HSE06 with independent particles, at 589 nm gives Ca5(BO3)3F [Cm] (wavelength: 589) a n at 589 nm (HSE06, for ħω < direct E_g) of 1.64 and a 589 nm birefringence with the HSE06 hybrid functional (if the photon energy is less than the direct gap) of 0.041.